First-principles data

- SnGeSi4 [P3m1]: DFT-HSE06 theoretical direct gap Eg,dir 0.943 eV
- tetragonal Al₃NAs₂ [I4̄m2, tetragonal], +3% equibiaxial strain in (001): revM11 theoretical direct gap Eg,dir 6.074 eV
- tetragonal ordered Ga₀.₂Al₀.₈Sb [I4̄m2, tetragonal]: HLE16 theoretical direct gap Eg,dir 1.019 eV; vs observed: Ga0.2Al0.8Sb (alloy, F-43m): band gap 1.49 eV (300 K, cast ingot, p-type 8.6e17 to 2.8e18 cm-3, optical)
- La2LuAlO6 [P21/c], on the lattice of La2LuScO6: PBE0 theoretical direct gap Eg,dir 6.861 eV